First-principles data

orthorhombic LaYRhGa (Amm2) by r2SCAN meta-GGA => single-crystal elastic constant C11 94.2 GPa, single-crystal elastic constant C12 58.1 GPa, single-crystal elastic constant C13 68.8 GPa, single-crystal elastic constant C22 85.5 GPa, single-crystal elastic constant C23 52.4 GPa, single-crystal elastic constant C33 130 GPa
trigonal Ca2PdAu6 (P-3m1) by r2SCAN meta-GGA => single-crystal elastic constant C11 146 GPa, single-crystal elastic constant C12 83.1 GPa, single-crystal elastic constant C13 83.6 GPa, single-crystal elastic constant C33 131 GPa, single-crystal elastic constant C44 9.9 GPa, single-crystal elastic constant C14 7.2 GPa